Crystal & Space group & Functional & Elastic constant C33 [GPa] & Elastic constant C44 [GPa] & Poisson's ratio (Hill average) & Longitudinal speed of sound in a polycrystal [km/s] & Transverse speed of sound in a polycrystal [km/s] & Elastic Debye temperature [K] \\
\hline
CaAg$_{2}$GaGe & I4mm, No. 107 & PBEsol & 112.0 & 26.78 & 0.356 & 3.978 & 1.881 & 232.6 \\
GaSc2In3N6 & P3m1 & PBEsol & 374.3 & 92.65 & 0.273 & 6.907 & 3.860 & 565.8 \\